Simulation summary

Task: estimate the GFN1-xTB (tight binding) result for TaWMo2S5Se3 [No. 6].
Answer: electronic DOS in a window of about ±0.4 eV centered on the Fermi energy 0.296 states/eV per atom, Hill shear modulus 28.80 GPa, Young's modulus (Voigt–Reuss–Hill average) 73.40 GPa, maximum phonon frequency at Γ (simulation cell) 411.5 cm^-1 and Voigt-Reuss-Hill Poisson ratio ν_VRH 0.274

Q: What does r²SCAN give for the (110) facet of PdAsSe [No. 198] (thickness t = 8.6 Å)?
A: The surface energy σ is 0.77 J m-2.

Q: What does GGA-PBE give for HfTiCo3GeSi3 [Pm]?
A: The electronic DOS in a window of about ±0.4 eV centered on the Fermi energy is 0.675 states/eV per atom.

Q: What does PET-OMAD-S (machine-learned potential) give for PtPdSi2 [No. 26]?
A: The incompressibility is 172 GPa.

Q: What does LDA give for the (001) surface of Ba2IrO4 [I4/mmm] (19.6 Å film)?
A: The electronic DOS in a window of about ±0.2 eV centered on the Fermi energy is 0.479 states/eV per atom.

Q: What does GGA-PBEsol give for a (110) film of InAs (indium monoarsenide) (approx. thickness 9 Å, N instead of the outermost As)?
A: The mean nearest-neighbour (NN) spacing is 2.288 Å, the geometric thickness (center to center of the outermost atoms) is 5.258 Å and the distance from a substituted site to the nearest host atom in the film is 2.118 Å.

Task: estimate the HSE06@PBE result for the point defect Sb_{Ga}[0] in GaAlPSb [No. 25] (simulation box of 32 atoms).
Answer: calculated widest band gap in the vicinity of the Fermi level 0.480 eV and calculated E_LUMO − E_HOMO 0.480 eV

Q: What does GGA-PBE give for HfVO4 [Pc]?
A: The lowest q = 0 optical phonon frequency ν_opt (minus sign if imaginary) is 121.5 cm^-1.

Q: What does PBE+D3(BJ) give for Br substituting for Se (site 5 of 8) in TaWMo2Se8 [P3m1] (1 in 24)?
A: The substitution energy E_sub is -0.47 eV.

Task: estimate the r²SCAN result for the (010) facet of TiW7 [No. 65] (thickness t = 11.2 Å).
Answer: mean nearest-neighbour (NN) spacing 2.697 Å, slab thickness between the outermost nuclei 9.145 Å and minimum nearest-neighbour distance 2.670 Å

Task: estimate the HSE06@PBE result for SiCO4 [No. 20].
Answer: calculated minimum direct band gap 8.576 eV

Q: What does PET-OMat-S (machine-learned potential) give for the point defect V_{Si}[0] in FeCo2Si [No. 225] (32-site supercell, all Δμ = 0 relative to the elemental phases)?
A: The E_f is 2.36 eV.

Task: estimate the PBE+D3(BJ) result for Ti2N2ClBr [No. 25].
Answer: a-axis lattice constant 3.298 Å, lattice parameter b 3.925 Å and lattice parameter c 8.026 Å

Q: What does GGA-PBE give for the (100) facet of tetragonal hafnium(IV) oxide (thickness t = 3.6 Å)?
A: The conduction band minimum below the vacuum level is 2.17 eV.
As measured, HfO2 (phase not stated) has an electron affinity of 2.5 eV.

Task: estimate the HSEsol result for a neutral H vacancy in H2MnO2 [C2/m] (30-atom cell) (remark: doubtful).
Answer: calculated widest band gap in the vicinity of the Fermi level 1.928 eV

Q: What does GGA-PBE give for Ti5NiPd2Si8 [No. 6]?
A: The E_mix (ref. Ti5Pd3Si8 and Ti5Ni3Si8, both Pm) is 12.59 meV per atom.

Task: estimate the revPBE result for the point defect In_{Sn} (site 2 of 3) in Ge2Sn3SiN8 [No. 6] (1/6 substitution).
Answer: maximum spin magnetic moment on a single atom 0.241 Bohr magnetons

Q: What does GGA-PBE give for FeCoNi [No. 156]?
A: The ΔH_f is 0.02 eV per atom.

Q: What does GGA-PBE give for HfSnS4 [P-3m1]?
A: The calculated widest band gap in the vicinity of the Fermi level is 1.064 eV and the calculated E_LUMO − E_HOMO is 1.064 eV.

Task: estimate the PET-OMAD-S (machine-learned potential) result for the (100) facet of WGeSi [No. 107] (thickness t = 4.9 Å).
Answer: surface energy σ 2.31 J m-2

Q: What does GGA-PBEsol give for the (010) facet of CoNiSi2 [No. 31] (thickness t = 15.5 Å)?
A: The work function Φ is 4.96 eV.

Task: estimate the GGA-PBEsol result for the point defect H_{i}[0] in Ni (nickel) [No. 166] (+1.6% biaxial (111) strain, 27-atom supercell, elemental reference states) (remark: doubtful: it includes the strain energy of another functional's geometry).
Answer: E_f -0.42 eV

Task: estimate the GGA-PBEsol result for the point defect Ta_{V} (next to 4 Si and 10 V) in V3Si (trivanadium silicide) [No. 131] (4.17% Ta doping, +1.5% biaxial strain in the (001) plane).
Answer: a-axis lattice constant 4.721 Å, lattice parameter c 4.615 Å, average bond length at the dopant site (14 nearest neighbors) 2.753 Å and change in cell volume per atom 0.844 %

Q: What does GGA-PBEsol give for the point defect Si_{i}[0] in fluorite-type cobalt disilicide (24-atom host supercell, Co-rich regime)?
A: The E_f is 2.93 eV.

Q: What does GGA-PBE give for a (0001) film of La (lanthanum metal) (slab thickness of about 9 Å)?
A: The work function Φ is 3.09 eV.

Task: estimate the LDA result for a (10-10) film of Ti (titanium) (approx. thickness 13 Å, Al instead of the outermost Ti).
Answer: work function Φ 4.75 eV

Task: estimate the PBE+D3(BJ) result for the (010) surface of InAl2Sb3 [Imm2] (13.5 Å film).
Answer: conduction band minimum below the vacuum level 4.01 eV

Q: What does revPBE give for LiYSe2 [No. 166]?
A: The calculated widest band gap in the vicinity of the Fermi level is 1.608 eV and the calculated E_LUMO − E_HOMO is 1.608 eV.

Q: What does GGA-PBEsol give for the (11-20) facet of Al2CTe [No. 160] (thickness t = 10.8 Å)?
A: The surface energy σ is 0.47 J m-2.

Q: What does GGA-PBE give for the point defect V_{Ge}[0] in GeSi4 [No. 5] (simulation box of 30 atoms)?
A: The calculated E_LUMO − E_HOMO is 0.000 eV.

Task: estimate the PBEsol+D3(BJ) result for In2GaN3 [No. 156].
Answer: calculated E_LUMO − E_HOMO 0.037 eV

Task: estimate the GGA-PBE result for Fe4Ni [No. 12] (remark: doubtful: it includes the strain energy of another functional's geometry).
Answer: ΔH_f 0.03 eV per atom